Simulation summary

- tetragonal La₂Pd₃ZnAs₄ (space group P-4m2, no. 115): r2SCAN size of the Zn NMR quadrupolar coupling C_Q 2.78 MHz, highest pure quadrupole resonance frequency of zinc 0.833 MHz
- rhombohedral SrHfAs₂ (space group R3m, no. 160): r2SCAN+rVV10 size of the Hf NMR quadrupolar coupling C_Q 534 MHz, highest pure quadrupole resonance frequency of hafnium 114 MHz